Task: estimate the rev-vdW-DF2//r2SCAN+rVV10 result for the reaction Ge (second layer) + Si (top layer) → Ge (top layer) + Si (second layer) (direct exchange between the top two layers; the two bonded atoms swap places directly, with no adatom or vacancy to help) on clean Si(001)-(2×1) (2.36 nm² simulation cell) (remark: not checked against measurements; a bare dimer is flat rather than buckled in some state).
Answer: reaction energy -0.20 eV and reaction energy (to the product, at the best site found) -0.38 eV

Task: estimate the r2SCAN on HSE06 geometries result for a complex of a N dopant on an O site and a Ge dopant on an In site (N(O)–Ge(In)) in cubic indium oxide (charge +3, spin 1/2, on the In site with 6 O at a mean 2.19 Å, about C1 symmetry, nucleus: N with 1 O at 1.35 Å and 1 Ge at 1.87 Å, part of the defect and with the most spin) (remark: the sign means little, as η is near 1).
Answer: quadrupole coupling eQVzz/h of ¹⁴N -4.04 MHz

Q: What does HSE06 on r2SCAN geometries give for an O atom (bonded to 2 In and 2 Zn at 2.04 to 2.16 Å) in amorphous indium-zinc oxide (1:3 In:Zn) (non-defective cell, melt-quench realization 3) (remark: such values missed their lab check; a learned potential made the glass)?
A: The quadrupole coupling C_Q of ¹⁷O is 2.37 MHz.

Q: What does r2SCAN+rVV10 give for Ti(OMe)4 adsorbed on TiN(111), with a full layer of NH in the places of the next N (coverage 1.08 × 10¹⁴ cm⁻², molecular state) (remark: an idealized termination)?
A: The net Bader charge on the adsorbate is -0.01 e and the work function change on adsorption is -0.51 eV.

Task: estimate the scalar-relativistic r2SCAN result for an isolated pair of neutral Tc and Hf atoms (lowest electronic state found, relative to the separate atoms) (remark: not checked against measurements; r2SCAN's free Tc atom has a configuration that isn't the lowest in CCSD(T); lacks spin-orbit coupling, which matters here).
Answer: interaction energy (1.8 Å apart) -2.194 eV and interaction energy (2 Å apart) -4.089 eV

Q: What does LAK on r2SCAN geometries give for an O atom (neighbours Ga at 1.84 Å (which has 3 O), Ga at 1.87 Å (4 O), Ga at 1.94 Å (5 O); 2.93 Å from the defect) at an O vacancy holding one H (charge 0; as H on metal; the missing O was bonded to 2 Ga and 1 Zn; nearest metals Ga at 1.7 Å, Ga at 1.8 Å, Zn at 2.4 Å, Ga at 2.9 Å and Ga at 3.1 Å) in amorphous gallium-zinc oxide (5:1 Ga:Zn) (remark: a learned potential made the glass; this form is never the stable one in HSE06)?
A: The net s spin on the atom (in its PAW sphere) is 0.005 electrons and the net p spin on the atom (in its PAW sphere) is 0.058 electrons.

Q: What does r2SCAN+rVV10 give for a free-standing rutile (P42/mnm) TiO2(101) slab with 6 cation layers (bare surfaces) (remark: not checked against measurements)?
A: The effective coordination number in cation layer 1 (counted from the surface, mean of both faces) is 4.3, the effective coordination number in cation layer 2 (counted from the surface, mean of both faces) is 5.8 and the effective coordination number in cation layer 3 (counted from the surface, mean of both faces) is 5.9.

Q: What does transition-state theory on r2SCAN+rVV10 give for the reaction MoO2Cl2 → MoOCl2* + O* at a full inhibitor layer of 1-hexyne (bound by BuCCH → C6H9* + ½ H2; 5.9 per nm²) on bare Mo(110) (1.54 nm² cell, gas at 10 Pa) (remark: not checked against measurements; from a constrained structure, not a true saddle; the inhibitors move aside, over an unknown barrier; the top may be a constrained point on the way into the layer; with estimated vibrations)?
A: The log10 of the net rate per site in s⁻¹, ignoring competing reactions (250 °C) is -20.7, the log10 of the net rate per site in s⁻¹, ignoring competing reactions (400 °C) is -16.2 and the log10 of the net rate per site in s⁻¹, ignoring competing reactions (550 °C) is -13.3.